Crystal & Space group & Functional & Remark & Energy of mixing from SnGe3SSe3 and SnGe3TeSe3 in the Pm structure [meV/atom] \\
\hline
Sn2Ge6TeSSe6 & #8 & HSE06 & doubtful: it includes the strain energy of another functional's geometry & 5.463 \\